Q: What does ωB97X-D3(BJ) give for the gas-phase protolysis In(OH)2Cl + H2O → In(OH)3 + HCl?
A: The internuclear separation of the reacting In–Cl bond in the first reactant is 2.31 Å, the MBO of the reacting In–Cl bond in reactant 1 is 1.00, the atomic charge of In in the first reactant from Hirshfeld population analysis is 0.78 e, the d(H–O) of the reacting bond in the second reactant is 0.96 Å and the MBO of the reacting H–O bond in reactant 2 is 1.00.